* clean (110) surface of tungsten, C atom (bonded to N and 2 C, and to W of the surface; C-N 1.41 Å, C-C 1.42 to 1.45 Å, C-surface W 2.20 Å) of intact adsorbed benzotriazole, at a coverage of 0.88/nm²: RPBE ΔSCF on r²SCAN+rVV10 geometries (remark: not checked against measurements) core-level C 1s binding-energy shift (relative to C bonded to N and 2 C in gaseous benzotriazole, 1.38, 1.40 and 1.41 Å from its heavy neighbours, after adding the adsorbate-free surface's work function) -0.95 eV
* α-cristobalite SiO2(101) with 4.9 single silanols per nm², C atom (bonded to 3 C and Ga; one of 3 alike) of intact adsorbed Ga(tBu)3, coverage 0.61 per nm²: HSE06 ΔSCF on r²SCAN+rVV10 geometries (remark: not checked against measurements) core-level C 1s binding-energy shift (relative to C bonded to 3 C and Ga in gaseous Ga(tBu)3) -0.70 eV